First-principles data

Task: estimate the DFT (LDA) result for an Al2B3P5(010) slab in Cm (5.1 Å thin film).
Answer: electron affinity 5.1 eV

Task: estimate the DFT-PBE result for a Bi2O2Te(101) slab in I4/mmm (11.3 Å thin film).
Answer: electron affinity 3.3 eV

Task: estimate the DFT (LDA) result for an isolated sheet of Sb2Se3 in Pnma (2 monolayers).
Answer: electron affinity 4.3 eV
When Sb2Se3 (Pnma) is measured, the electron affinity is 4.15 eV.

Task: estimate the DFT-PBEsol result for a B3Al2As5(100) slab in C2 (12.4 Å thin film).
Answer: electron affinity 3.6 eV

Q: What does DFT-PBEsol give for a LaTaO4(010) slab in P2/c (5.7 Å thin film)?
A: The electron affinity is 2.6 eV.

Q: What does DFT-PBEsol give for an isolated sheet of Sc2SeTe2 (remark: doubtful)?
A: The electron affinity is 4.8 eV.

Task: estimate the revPBE result for a Sn2GeSi(110) slab in C2/m (film thickness: 12.2 Å, termination: H).
Answer: electron affinity 3.7 eV

Task: estimate the DFT-PBEsol result for the (110) surface of SiCO4 in C2221 (4.4 Å film).
Answer: electron affinity 2.3 eV

Task: estimate the hybrid DFT (HSE06) result for an In2PAs(11-20) slab in R3m (8.6 Å thin film).
Answer: electron affinity 3.8 eV

Task: estimate the DFT-PBEsol result for a cubic BN(110) slab (5.1 Å thin film).
Answer: electron affinity 4.1 eV
In the lab, BN (cubic, F-43m) shows an electron affinity of -0.3 eV.

Task: estimate the optB88-vdW result for an isolated sheet of SnO in Pmn21 (2 monolayers).
Answer: electron affinity 3.3 eV
As measured, SnO (P4/nmm) has an electron affinity of 3.8 eV (printed film about 4 nm thick, UPS).

Task: estimate the optB86b-vdW result for an isolated sheet of GeP in C2/m (1-layer).
Answer: electron affinity 4.1 eV